Computed values

formula	case	method	remark	result
D022 Al3Hf(112) with one adsorbed F atom per cell	116 Å² surface cell	PBEsol+SOC + Boltzmann transport	the same calculation in r2SCAN missed its lab check on pure metals	1 - p (0 for a specular surface) 0.858; excess resistivity × film thickness per surface, thick-film limit, mean over current directions 22.93 μΩ cm nm; resistivity increase due to surface scattering times film thickness, per surface, for thick films carrying current along [11-1] 27.57 μΩ cm nm; resistivity increase due to surface scattering times film thickness, per surface, for thick films carrying current along [1-10] 18.29 μΩ cm nm; non-specular (diffuse) scattering cross section per defect 16.2 Å²; Δ(ρd) at 1 defect/nm², relative to the clean surface 4.32 μΩ cm nm
α-cristobalite SiO2(101) surface with 4.9 single silanol groups per nm²	cell's unreacted O-H bonds (5, held in place) around the step O-H* + Si(nPr)Cl3 → O-Si(nPr)Cl2* + HCl, supercell cross-section 1.6 nm²	PBEsol Born charges	not checked against measurements; the product may have lower forms; rough, from few k-points	sum of the infrared intensities of their stretching vibrations after the step, for light polarized along the surface normal 35 km/mol
one indium atom on an unsupported, defect-free monolayer of 1H-MoS2	-	HSE06+rVV10 on r²SCAN+rVV10 geometries	the same calculation in r2SCAN+rVV10 missed its lab check	E_sheet + E_free atom − E_sheet+atom at the most stable site 1.49 eV; energy of the transition state for crossing the sheet, with the free atom as zero 4.89 eV
insertion reaction ScBr3 + SiH2 → Sc(SiH2Br)Br2 in the gas phase	-	CCSD(T)//ωB97X-D3(BJ)	the same calculation in ωB97M-V missed its lab check on transition metals' reaction enthalpies; the bond is only partly broken in the product	reaction enthalpy ΔH_r (298 K) -168.1 kJ/mol
hydroxylated m-HfO2(-111) surface (OH coverage: 2.3 nm⁻² terminal, 2.3 nm⁻² bridging)	band of the Hf-O stretch of OH bonded to Hf and Zn (mixed with the skeletal bend at Zn bonded to C and two O; one mode per cell) at the reacting site after the step O-H* + ZnEt2 → O-ZnEt* + C2H6, supercell cross-section 1.3 nm²	r²SCAN+rVV10	such values missed their lab check in r2SCAN+rVV10; the product may have lower forms	harmonic vibrational wavenumber ν̃ 473 cm⁻¹
amorphous Al2O3 surface with an OH density of 7.2 nm⁻²	reaction [C4H9O3P]H* + MoF6 → [C4H9O3P]MoF5* + HF at a full inhibitor layer of butylphosphonic acid (bound by BuPO3H2 + OH* → PC4H10O3* + H2O; 5.4 per nm²), less one molecule per cell,, in-plane cell area 1.11 nm², pressure of the gas 10 Pa	transition-state theory on HSE06-D3(BJ)//r²SCAN+rVV10	not checked against measurements; from a constrained structure, not a true saddle; one patch of a glass that a learned potential made; the reference layer relaxed to a lower form; the slab has a lower form; with estimated vibrations	activation energy of the reaction from the adsorbed state, from the local Arrhenius slope at 400 °C 0.82 eV; log10 of the rate constant from the adsorbed state in s⁻¹ at 400 °C 3.7; log10 of the reactive sticking coefficient at 400 °C -6.0
borosilicate glass with four B for every 15 Si, containing one interstitial Ru atom	charge: +1, configurational average over supercells	r²SCAN+rVV10 on r²SCAN geometries	not checked against measurements; the glass is a bond-switching model	effective migration barrier over 10 Å, measured from the lowest site 0.47 eV
H2_ads → 2 H_ads on Ru(0001) (preadsorbed acac, 1.9 nm⁻²)	1.59 nm² cell, acac: acetylacetonate	rev-vdW-DF2	this method missed its lab check on clean surfaces' barriers; the clean surface's cell may differ in width	ΔE_a,app (covered − clean), with gas-phase reference states 0.19 eV
amorphous indium gallium zinc oxide with an atomic ratio of In:Ga:Zn = 2:1:3	Ga atom (bonded to 4 O; 3.72 Å from the defect) at an O vacancy holding one H (charge +1; as H on metal; the missing O was bonded to 2 In, 1 Ga and 1 Zn; nearest metals In at 2.1 Å, In at 2.3 Å, Ga at 2.3 Å, Zn at 3.0 Å and Zn at 3.4 Å)	LAK on r²SCAN geometries	such values missed their lab check; a learned potential made the glass	⁷¹Ga NMR quadrupolar coupling parameter C_Q -19.5 MHz
gaseous RuCl2(NH2)	name: amidodichlororuthenium	ωB97M-V//ωB97X-D3(BJ)	not checked against measurements	IE_v 8.87 eV; adiabatic IP 8.76 eV; adiabatic electron affinity E_ea 2.66 eV; vertical photodetachment energy of the anion 3.02 eV
Cu (111), bare	reaction C4H10N* → C4H9* + HN* at a full inhibitor layer of butylamine (bound by BuNH2 → C4H10N* + ½ H2; 6.1 per nm²), simulation cell cross-section 1.48 nm²	RPBE//r²SCAN+rVV10	r2SCAN+rVV10 missed its lab check on layers' densities and losses; the products may lie far above their lowest places	reaction energy with products adsorbed 2.02 eV
P-decorated Σ3(112)/[1-10] STGB in fcc-Ir	interstitial solute, N/A = 5.52 nm⁻²	DFT (r2SCAN)	the solute changed the boundary's structure	smallest distance between an phosphorus atom and any iridium atom 2.23 Å; d_min(P-P) 2.72 Å; net Bader charge of the P solute atom 0.34 e; additional expansion perpendicular to the boundary plane vs. the clean boundary 0.56 Å